First-principles data

the Si vacancy on Si-terminated CsCl-type RuSi(210), ideal cut, lowest-energy termination; r2SCAN (remark: not checked against measurements; this ideal face wouldn't be stable in equilibrium); effective attempt frequency ν* (Vineyard) for migration across [001]: 11 THz; magnitude of the imaginary mode frequency at the saddle point for the hop across [001]: 2.4 THz
single Mo adatom on the Cu(111) surface alloy with 25 at.% Ni in the outermost layer; PBEsol (remark: the same calculation in r2SCAN+rVV10 missed its lab check on metal adatoms; the added element's arrangement is assumed); energy of adsorption from the free atom (negative for stable adsorption): -3.395 eV
am-InGaZnO4, O atom (bonded to 1 Ga and 2 Zn; 2.92 Å from the defect) at interstitial H (charge -1; as H on metal; nearest metals Zn at 1.7 Å, Zn at 1.7 Å, Ga at 2.8 Å, Zn at 3.4 Å and Ga at 3.5 Å); r2SCAN (remark: not checked against measurements; a learned potential made the glass; usually not the lowest form at this charge; includes a lasting rearrangement of the glass; without the cell's charged background, about 0.2 eV higher per unit of positive charge; with the core hole its sign may differ); initial-state chemical shift of the O 1s binding energy from its mean in the defect-free film: -0.48 eV; initial-state O 1s core-level shift (CLS) from the same atom's binding energy in the pristine structure: -0.14 eV
the gas-phase reaction InMe2(iBu) → InHMe2 + Me2C=CH2; r2SCAN-D4//PBE0-D3(BJ) (remark: not checked against measurements); enthalpy of activation at 298 K (one step): 114.6 kJ/mol
amorphous multicomponent oxide with In, Ga and Zn cations in a mole ratio of 1:2:1, 14 O atoms (those within 4 Å of the defect) at an O vacancy (charge +2; the missing O was bonded to 1 In, 1 Ga and 1 Zn; nearest metals Zn at 2.1 Å, Ga at 2.7 Å, In at 2.9 Å, Zn at 3.4 Å and Ga at 3.5 Å); r2SCAN (remark: not checked against measurements; a learned potential made the glass; includes a lasting rearrangement of the glass; without the cell's charged background, about 0.2 eV higher per unit of positive charge); average initial-state O 1s core-level binding energy shift relative to the same atoms in the defect-free structure: 0.07 eV
reaction CH* → C* + H* on Mo/Si-terminated tetragonal MoSi2(110); r2SCAN+rVV10//rev-vdW-DF2 (remark: the same calculation in rev-vdW-DF2 missed its lab check); barrier height from the adsorbed reactant to the transition state: 1.81 eV
an isolated pair of neutral Br atoms, lowest electronic state found, head-on collision, by centre-of-mass energy; scalar-relativistic r2SCAN (remark: not checked against measurements); distance of closest approach at 1000 eV: 0.616 Å; distance of closest approach at 3000 eV: 0.431 Å
OH-terminated amorphous Ta2O5 (4.7 OH nm⁻²), reaction [C6H5N]H* + Hf(NMe2)4 → [C6H5N]Hf(NMe2)3* + HNMe2 (Hf(NMe2)4 = tetrakis(dimethylamido)hafnium) at a full inhibitor layer of aniline (bound by aniline + OH* → C6H6N* + H2O; 3.9 per nm²), less one molecule per cell,, 1.27 nm² surface unit cell, gas-phase pressure of 10 Pa; transition-state theory on r2SCAN+rVV10 (remark: not checked against measurements; from a constrained structure, not a true saddle; one patch of a glass that a learned potential made; the slab has a lower form; the true top may be higher; with estimated vibrations); log10(r_net / s⁻¹) per site at 150 °C, competing reactions neglected: -8.0; log10(r_net / s⁻¹) per site at 250 °C, competing reactions neglected: -7.8; log10(r_net / s⁻¹) per site at 350 °C, competing reactions neglected: -7.6
wurtzite AlN with Sc on 8.33% of the cation sites, (0001) film at -1% biaxial strain, one quasi-random Al44Sc4N48 cell, single domain; PBEsol (remark: not checked against measurements); piezoelectric stress constant e33: 1.59 C/m2; piezoelectric stress constant e31: -0.72 C/m2; piezoelectric stress constant e15: -0.39 C/m2; e31,f: -1.29 C/m2
the reaction TiCpCl3* + H* → TiCl3* + CpH* on Al-terminated γ-TiAl(110); r2SCAN+rVV10//rev-vdW-DF2 (remark: the same calculation in rev-vdW-DF2 missed its lab check; the energy of spin polarization is rev-vdW-DF2's; the path may rise further; only an estimate, as no saddle converged; the slab's lower magnetic state isn't used); activation energy relative to the separately adsorbed reactants: 0.89 eV
(2×1) phase of H-covered Si(001), reaction Si2H6(g) + H* → Si2H5* + H2(g) (exchange with a surface group; the molecule's Si atom gives one of its own H atoms to the leaving group, and takes the surface's) at a surface Ge atom next to Ge, A = 2.36 nm² per surface cell; transition-state theory on HSE06-D3(BJ)//r2SCAN+rVV10 (remark: not checked against measurements); log10(k/s⁻¹) from the adsorbed state at 800 °C: 3.7; log10(k/s⁻¹) from the adsorbed state at 1000 °C: 5.3
two-atom system of uncharged F and Ne in free space, lowest electronic state found, relative to the separated-atom limit; scalar-relativistic MP2 (remark: not checked against measurements); E_int at R = 2.2 Å: 0.082 eV; E_int at R = 2.4 Å: 0.025 eV